DFT results

| compound | system | theory | remark | E<sub>diss</sub> at 0 K [eV] |
|---|---|---|---|---|
| the gas-phase dissociation OEt⁺ (rearranged) → HCHO⁺ + CH3 | parent molecule: ethoxyl radical | ωB97M-V//ωB97X-D3(BJ) | not checked against measurements | 5.08 |